r2SCAN+D4 run on Bi2S3 (bismuth sulfide) (space group R-3m, rhombohedral), -1.5% isotropic strain within the (0001) plane finished: energy relative to the unstrained cell = 4.107 meV/atom, mean in-plane stress, positive in tension = -1.631 GPa
EAM (force field) run on L11 PtCu, -1% isotropic strain within the (0001) plane finished: energy relative to the unstrained cell = 2.717 meV/atom, mean in-plane stress, positive in tension = -3.451 GPa
DFT (PBEsol) run on ScZnInO4 (scandium zinc indium oxide) (space group R3m, rhombohedral), -2.4% uniaxial deformation along [11-20] finished: energy relative to the unstrained cell = 3.369 meV/atom, uniaxial stress, positive in tension = -3.612 GPa
GFN1-xTB (tight binding) run on rock-salt InN (space group Fm-3m), -1.6% uniaxial strain along [001] finished: energy relative to the unstrained cell = 3.077 meV/atom, uniaxial stress, positive in tension = -4.678 GPa
MACE-MPA-0 (machine-learned potential) run on intermetallic RhCo (space group R-3m, rhombohedral), (11-20)-plane biaxial strain: +3.6%, cell clamped out of plane finished: energy relative to the unstrained cell = 49.08 meV/atom, mean in-plane stress, positive in tension = 15.43 GPa
DFT (PBEsol) run on InPO4 (space group Pnma), -2.4% uniaxial strain along [010] finished: energy relative to the unstrained cell = 3.217 meV/atom, uniaxial stress, positive in tension = -3.154 GPa
EAM (force field) run on intermetallic Ti2Ag (space group I4/mmm, tetragonal), +1.5% uniaxial deformation along [110] finished: energy relative to the unstrained cell = 0.534 meV/atom, uniaxial stress, positive in tension = 0.576 GPa
PET-OMat-S (machine-learned potential) run on intermetallic Mn2CoNi (space group Pmmm, orthorhombic), -0.5% isotropic strain within the (001) plane finished: energy relative to the unstrained cell = 0.769 meV/atom, mean in-plane stress, positive in tension = -2.362 GPa